First-principles data

1. tetragonal Fe2TeSe in P4mm: r²SCAN+rVV10 field gradient Vzz (Fe) 4.63 ×10²¹ V/m², field gradient's asymmetry (Fe) 0.80, field gradient Vzz (Se) 4.69 ×10²¹ V/m², field gradient's asymmetry (Se) 0.61
2. trigonal RhCoSb2 in P-3m1: DFT (r2SCAN) field gradient Vzz (Co) -0.95 ×10²¹ V/m², field gradient's asymmetry (Co) 0.44, quadrupole coupling size (Co) 9.61 MHz, highest NQR line (Co) 2.02 MHz, field gradient Vzz (Rh) -4.62 ×10²¹ V/m², field gradient's asymmetry (Rh) 0.01
3. hexagonal Fe6Ge2B in P-62m: DFT (r2SCAN) mean Bader basin volume (Fe) 10.7 Å³, mean Bader basin volume (Ge) 14.8 Å³, mean Bader basin volume (B) 8.5 Å³
4. monoclinic RuSnTe in P2_1/c: DFT (r2SCAN) mean Bader basin volume (Sn) 20.9 Å³, mean Bader basin volume (Ru) 18.6 Å³, mean Bader basin volume (Te) 26.1 Å³
5. orthorhombic LaHfO2N (lanthanum hafnium oxynitride) in I2_12_12_1: DFT (r2SCAN) elastic constant (C44) 89.9 GPa, elastic constant (C55) 96.6 GPa, elastic constant (C66) 86.6 GPa
6. Na3Mg2TaO6 in C2/m: DFT (r2SCAN) electron effective mass 2.00 m_e
7. CaCoNiB2 in I-4m2: DFT (r2SCAN) width of hyperbolic range 0.00 eV, mean interband ε2 from 800 to 2500 nm 19
8. orthorhombic Ta4CaN6 in Cmcm: DFT (r2SCAN) volume 11 Å³/atom
9. BaSr4Te5 in I4/mmm: r²SCAN+rVV10 shifted to the HSE06 gap calculated onset above band gap 0.60 eV, onset of direct absorption at 10 per μm 3.23 eV, direct absorption at 589 nm 0.00 per μm, efficiency of an ideal solar cell 0.5 μm thick by direct absorption 6.8 %
10. HPC-bismuth(III) oxide: DFT (r2SCAN) distance to the next valence band 0.14 eV
11. monoclinic Sn3Nb2Sc4C3 in C2/c: DFT (r2SCAN) volume 17 Å³/atom
12. monoclinic SnNbP2O8 in C2/m: DFT (r2SCAN) magnetic moment 0.0 μB/atom
13. orthorhombic RuCo3Mn4 in Pmmm: DFT (r2SCAN) mean Bader basin volume (Mn) 10.5 Å³, mean Bader basin volume (Co) 12.6 Å³, mean Bader basin volume (Ru) 16.2 Å³
14. monoclinic C4H16As2N2O8 in P2_1/c: r²SCAN+rVV10 shifted to the HSE06 gap onset of direct absorption at 1 per μm 6.75 eV, calculated onset above band gap 0.32 eV, onset of direct absorption at 10 per μm 7.32 eV, direct absorption at 589 nm 0.00 per μm, efficiency of an ideal solar cell 0.5 μm thick by direct absorption 0.0 %
15. rhombohedral AgCu2MgSc4 in R-3m: DFT (r2SCAN) reflectance (450 nm) 43 %, reflectance (550 nm) 44 %, reflectance (633 nm) 46 %, reflectance (650 nm) 47 %
16. AgBr2Cl in Cm: r²SCAN+rVV10 electron effective mass 0.39 m_e